Computed values

Compound, Symmetry, System, Theory, Remark, Substitution energy [eV]
MgCr3VS8, "R3m, no. 160", "Sn atom occupying a Cr lattice site, 1 of 6 replaced", TM, doubtful: it includes the strain energy of another functional's geometry, 0.6
magnesium metasilicate perovskite, -, "As atom occupying a Mg lattice site, 1 of 8 replaced", MACE-MPA-0 (machine-learned potential), -, 6.2
Sr5In3, "Fmmm, no. 69", "Cd atom occupying an In lattice site (site 1 of 3), 1 of 12 replaced", MACE-MPA-0 (machine-learned potential), -, 0.4
CaMgTi2O6, "R3, no. 146", "Ga atom occupying a Mg lattice site, 1 of 4 replaced", r2SCAN meta-GGA, -, 3.7
Ta4AuC2As, "P-6m2, no. 187", "Sb atom occupying an As lattice site, 1 of 4 replaced", HSE06 hybrid DFT, -, 1.8
ZrPdAs, P31m, "Ti substituting for Zr, 1 in 9", rev-vdW-DF2, doubtful: it includes the strain energy of another functional's geometry, 0.7
CrNiF6, "R-3, no. 148", "O atom occupying a F lattice site, 1 of 24 replaced", DFT (PBEsol), -, 1.2
CsRb3K2As2, "P3m1, no. 156", "Ge atom occupying an As lattice site (next to 1 Cs, 3 K and 7 Rb), 1 of 8 replaced", TM, doubtful: it includes the strain energy of another functional's geometry, 2.0